- cubic BaO3Sn (space group Pm-3m, No. 221): derived from r2SCAN, and from the RPA on the lowest face (on RPBE's orbitals, with r2SCAN's relaxation) Griffith critical stress intensity factor from the random-phase approximation 0.83 MPa √m